## TiRhSi (space group Pnma), (2 0 1) surface plane
r2SCAN results
surface formation energy: 2.37 J/m^2

## HfTa2Fe2CuInSb2 (space group Imm2), (1 1 2) surface plane, nonmagnetic calculation
r2SCAN results
remark: may be polar
surface formation energy: 1.99 J/m^2

## Bi8Se (space group P-3m1), (01-11) surface
r²SCAN+D4 results
surface formation energy: 0.31 J/m^2

## Heusler Au2HfIn, (1 1 0) surface plane
r2SCAN results
surface formation energy: 1.12 J/m^2

## Ni3Ga3Ge4 (space group Im-3m), (1 1 1) surface plane, nonmagnetic calculation
r2SCAN results
surface formation energy: 0.74 J/m^2

## Hf6Cd4Tl2N3 (space group P-3m1), (0001) surface
r2SCAN results
surface formation energy: 0.16 J/m^2

## LaMgSn (space group Pnma), (1 0 1) surface plane
r2SCAN results
surface formation energy: 0.87 J/m^2

## SrMgB2O5 (space group P2_1/c), (0 1 0) surface plane
r2SCAN results
surface formation energy: 0.48 J/m^2